Within vdW-DF-cx, thorium oxide (ThO2) in Fm-3m, No. 225 is found to have an effective isotropic shear modulus μ of 93.7 GPa, a polycrystalline elastic modulus E of 243 GPa, a polycrystalline Poisson's ratio ν of 0.298, a single-crystal elastic constant C11 of 365 GPa, a single-crystal elastic constant C12 of 119 GPa and a single-crystal elastic constant C13 of 119 GPa. Experiment gives it a shear modulus of 98.7 GPa (ceramic, extrapolated to zero porosity), a Young's modulus of 241 GPa (fluorite, listed only as modulus), a Poisson's ratio of 0.28 (fluorite, 298 K), a C11 of 367 GPa (fluorite, single crystal) and a C12 of 106 GPa (fluorite, single crystal).